{"formula": "layered hexagonal Al₀.₇₅Sc₀.₂₅N, held flat, with Si substituted on 6.25% of cation sites and 2.08% of cation sites left vacant for charge compensation", "case": "epitaxial constraint: wurtzite-phase (0001), biaxial strain +3%, single quasirandom configuration, Al₃₂Sc₁₂Si₃N₄₈", "xc": "HSE06 on r²SCAN+rVV10 geometries", "remark": "not checked against measurements", "E_VBM − E_VBM(wurtzite film), aligned at the anions [eV]": 0.64, "conduction band minimum relative to that of the wurtzite film, aligned at the anions [eV]": -0.17}